rutile TiO2, (111) film clamped to the lattice of MoO2, space group C2/c, the ideal rutile cell's axes a ≤ b; PBEsol on r2SCAN+rVV10 geometries (remark: not checked against measurements); ⟨Z*_aa⟩ of Ti: 5.46 e; mean Born effective charge Z*_bb of Ti: 5.46 e; site-averaged BEC of Ti along c: 7.32 e; ⟨Z*_aa⟩ of O: -2.73 e; mean Born effective charge Z*_bb of O: -2.73 e; site-averaged BEC of O along c: -3.66 e
amorphous InGaZnO4 of low density (5.24 g/cm³), O atom (bonded to 3 In; 3.05 Å from the defect) at interstitial H (charge -1; as H on metal; nearest metals In at 1.7 Å, Ga at 2.7 Å, Zn at 3.0 Å, Zn at 3.3 Å and Ga at 3.5 Å); HSE06 on r2SCAN geometries (remark: such values missed their lab check; a learned potential made the glass; usually not the lowest form at this charge); NQCC C_Q for ¹⁷O: 4.60 MHz
Li5Tl2 (R-3m), geometry optimized at the r²SCAN level; HSE06 + Boltzmann transport with a constant relaxation time (remark: the same calculation in r2SCAN missed its lab check on Hall coefficients for a constant mean free path; a component's sign depends on the scattering that is assumed); ordinary R_H at 295 K (H ∥ a, low-field limit, negative if electron-like): -0.753 ×10⁻¹⁰ m³/C; 295 K low-field ordinary Hall coefficient (B along c, electrons negative, holes positive): 1.90 ×10⁻¹⁰ m³/C; ordinary Hall effect (OHE) coefficient averaged over orientations at 295 K (weak field, negative for electrons): 0.131 ×10⁻¹⁰ m³/C
isolated neutral Si–Kr atom pair, lowest-lying state found, measured from the free-atom dissociation limit; scalar-relativistic LDA (remark: not checked against measurements); energy relative to the separated atoms at R = 0.2 Å: 9495.8 eV; energy relative to the separated atoms at R = 0.25 Å: 5897.2 eV; energy relative to the separated atoms at R = 0.3 Å: 3831.4 eV; energy relative to the separated atoms at R = 0.35 Å: 2612.3 eV; energy relative to the separated atoms at R = 0.4 Å: 1863.5 eV; energy relative to the separated atoms at R = 0.45 Å: 1379.0 eV
hydrogen-passivated germanium (110) surface outside the reaction site, reaction GeCl4(g) → GeCl3* + Cl* (dissociative adsorption) at two bonded surface atoms (bare Ge and bare Ge), surface supercell of 1.36 nm²; RPBE//r2SCAN+rVV10 (remark: r2SCAN+rVV10 missed its lab check on barriers); forward reaction barrier from the adsorbed state: 0.44 eV; E_TS relative to separated reactants: 0.69 eV; ΔE‡_rev: 1.63 eV; maximum uphill energy along the reaction pathway, from any state to any later one: 0.69 eV
β-Si3N4 (P63/m), Sn on Si's site, charge -1, spin 1/2, about Cs symmetry, nucleus: Sn with 4 N at 2.03 to 2.11 Å, part of the defect and with the most spin; PBEsol on HSE06 geometries (remark: this charge is never the stable one; the isotropic part lacks core polarization); isotropic ¹¹⁹Sn hyperfine coupling constant A_iso: -11473 MHz; A_dip(¹¹⁹Sn) (A∥ = A_iso + 2A_dip): -151 MHz
electron-induced heterolysis BH(OH) → BH⁺ + OH⁻ in the gas phase; r2SCAN-D4//ωB97X-D3(BJ) (remark: not checked against measurements); minimum energy thermochemically required for the reaction at 0 K: 13.72 eV
SiH3Cl adsorbed on Si-terminated hexagonal MoSi2(10-11); r2SCAN+rVV10//rev-vdW-DF2 (remark: the same calculation in rev-vdW-DF2 missed its lab check on binding energies); ΔG_ads (harmonic approximation, 200 °C, 10 Pa): 0.74 eV; ΔG_ads (harmonic approximation, 300 °C, 10 Pa): 0.94 eV; ΔG_ads (harmonic approximation, 400 °C, 10 Pa): 1.15 eV
gas-phase dissociation nPrCHO⁺ → CH2CHO⁺ (rearranged) + C2H5, parent molecule: butanal; ωB97M-V//ωB97X-D3(BJ) (remark: not checked against measurements); dissociation energy at 0 K: 2.79 eV
[Cu(SO4)(OH)]²⁻(aq), linear, singlet, ligand bound by 1 sulfuryl O; ligand, in any protonation state: sulfate; ωB97M-V/SMD//B3LYP-D4 with no outer waters; Cu partial atomic charge (IAO): 0.67 e; q_IAO(SO4 ligand): -1.85 e; OH ligand charge (IAO): -0.82 e; intrinsic atomic orbital (IAO) charge of the most positive hydrogen: 0.368 e
ζ-diniobium pentoxide, interstitial Cl; DFT-HSE06 (remark: a lower state may be missing; the host's gap is unsure; this method missed its lab check); transition level ε(+/-) measured from the VBM: 2.74 eV; transition level ε(+/-) measured down from the CBM: 1.43 eV
a free-standing (110) film of 4 cation layers cut from tetragonal (P42/nmc) HfO2, indexed on a 3.6 × 3.6 × 5.2 Å cell, with 2 × (O replaced by 2 F) on each face per 26 Å² cell; r2SCAN+rVV10 (remark: not checked against measurements; the film left that phase as it relaxed, and what it became depends on the search); average bond length in cation layer 1 from the surface (averaged over both surfaces): 2.073 angstrom; average bond length in cation layer 2 from the surface (averaged over both surfaces): 2.109 angstrom
gallium monoarsenide, B–H defect pair (B_Ga–H_i), charge 0, C3v symmetry, atom: the defect's B, with 1 H and 3 As as neighbours; DFT-r2SCAN; largest wavenumber from the one-atom partial Hessian (rest of the lattice frozen): 719 cm-1; Einstein wavenumber along the intermediate principal axis (all other atoms fixed): 521 cm-1; lowest vibrational wavenumber from the single-atom partial Hessian (all other atoms frozen): 520 cm-1
(43-73) twin boundary in A3 Ru; DFT-r2SCAN (remark: not checked against measurements; a lower structure may exist; may depend on the cell's size); work of separation, W_sep: 5.16 J/m²
B-ditantalum pentoxide, interstitial As; G₀W₀@r2SCAN + r2SCAN relaxation energies (remark: a lower state may be missing; an unsure finite-size correction; the host's gap is unsure; not converged with the cell's size; not checked against measurements); transition level ε(5+/3+) measured from the VBM: 2.71 eV
Cu native-oxide surrogate, Cu2O(100) with 5.6 bridging OH per square nanometer, reaction Ru(tmm)(CO)3 → Ru(tmm)(CO)2* + CO (Ru(tmm)(CO)3 = tricarbonyl(trimethylenemethane)ruthenium) at a full inhibitor layer of aniline (bound by aniline + OH* → C6H6N* + H2O; 4.2 per nm²), less one molecule per cell,, supercell area of 1.43 nm²; rev-vdW-DF2//r2SCAN+rVV10 (remark: not checked against measurements; from a constrained structure, not a true saddle); E_TS relative to the separated reactants: 1.42 eV; transition-state energy relative to the adsorbed state: 1.91 eV; TS energy on the inhibited surface relative to that on the uninhibited surface, each at its best site: 0.50 eV
Ir(111), with a quarter layer of O in fcc hollows (2×2), band of the symmetric Ir-O stretch of O bonded to three Ir (4 modes per cell), simulation cell of 1.0 nm²; r2SCAN+rVV10 (remark: not checked against measurements); absolute IR intensity A per cell (E-field perpendicular to the surface): 14 km/mol
H interstitial in an amorphous In-Ga mixed oxide (In:Ga = 3:1 by moles of metal), N = 180 atoms, sample 4; HISS + transition-state theory with r2SCAN prefactors (remark: a learned potential made the glass; the activation energy is too high, to judge by measurements; the highest saddle's energy is only estimated); activation energy for defect diffusion (charge +1, 100–400 °C): 1.00 eV; common logarithm of the pre-exponential diffusion constant D₀ in cm² s⁻¹, charge state +1, 100 to 400 °C: -2.1
(Ta, N)-codoped Pbcn HfO2 with 12.5% of the cations replaced by Ta and 6.25% of the anions by N, zero pressure, one Hf28Ta4O60N4 SQS; DFT-r2SCAN (remark: not checked against measurements); shortest pseudocubic lattice parameter: 4.889 angstrom; b_pc (a_pc ≤ b_pc ≤ c_pc): 5.203 angstrom; maximum pseudocubic lattice parameter: 5.737 angstrom
the aqueous cleavage of the Ga-As bond of GaCl2(H2O)-AsH2 (a cluster model of GaAs) by acid hydrolysis with H3O⁺, 3 further explicit waters, etchant at 1 mol/L, hydrolysis; ωB97M-V/C-PCM//B3LYP-D4 (remark: this method missed its lab check; the change with temperature is unreliable; the metal has fewer neighbors than in many solids, so may react far more easily than its film; the metal may hold too few waters; ωB97M-V's barriers on metals are below measured ones); log10(k_Eyring/s⁻¹) per bond at 80 °C with 1 mol/L etchant: -0.1; log10(k_Eyring/s⁻¹) per bond at 160 °C with 1 mol/L etchant: 0.4
HfO2 (polar orthorhombic, No. 29) doped with Y on 12.5% of cation sites and F on 6.25% of anion sites, zero stress, single Hf28Y4O60F4 SQS, homogeneous polarization switching via Pbcm, O ions crossing the cation planes; DFT-r2SCAN (remark: not checked against measurements); barrier height for polarization switching: 163.8 meV per formula unit; E_reversed − E_initial (dopants fixed in place): 10.2 meV per formula unit; ferroelectric polarization P_s along c, half of the total reversal 2P_s: 64.5 μC/cm²
methylated amorphous SiO2 (a model of SiOCH), with 2.8 Si-CH3 and 1.4 OH per nm², carrying the product of O-H* + Ru(cymene)(chd) → O-Ru(cymene)(chd·H)*, reaction Ru(cymene)(chd·H)* + H2 → RuH(cymene)(chd·H)* + H* (with that H on an atom that held the fragment), supercell area of 1.45 nm²; rev-vdW-DF2//r2SCAN+rVV10 (remark: not checked against measurements; a lower path may exist; one patch of a glass that a learned potential made; the slab may have a lower form); transition-state energy relative to the adsorbed state: 0.98 eV; E_TS relative to the separated reactants: 0.90 eV
amorphous mixed oxide of indium, gallium and zinc in the atomic proportions 2:1:3, In atom (bonded to 6 O; 3.62 Å from the defect) at an O vacancy (charge 0; the missing O was bonded to 1 In and 2 Zn; nearest metals In at 1.2 Å, Zn at 2.3 Å, Zn at 2.4 Å, In at 3.0 Å and Zn at 3.1 Å); HSE06 on r2SCAN geometries (remark: such values missed their lab check, which had only other elements; a learned potential made the glass; includes a lasting rearrangement of the glass); indium-115 quadrupolar coupling C_Q: -244 MHz
Ba-alloyed rock-salt MgO containing 4 Ba in place of Mg per 16 formula units, single SQS realization, relaxed to zero stress then held at constant strain, P1 symmetry, a ≤ b ≤ c in the pseudocubic frame, monodomain state at 0 K; DFT (LDA) (remark: not checked against measurements; the rock-salt cell is probably only metastable; the rock-salt cell is partly reconstructed; r2SCAN+rVV10 misses the rise in permittivity seen in real (Be,Mg)O films); relative permittivity ε_r in the a direction from the D–E chord between ±1 MV/cm: 15.3; polarization change ΔP along a under 1 MV/cm applied in the dielectrically stiffer sense: 1.25 μC/cm²; volumetric energy density on charging to 1 MV cm⁻¹ in the dielectrically stiffer sense along a: 0.62 J/cm³; P(1 MV/cm) − P(0) along a in the softer sense: 1.29 μC/cm²; ESD at 1 MV/cm along a (softer bias polarity): 0.65 J/cm³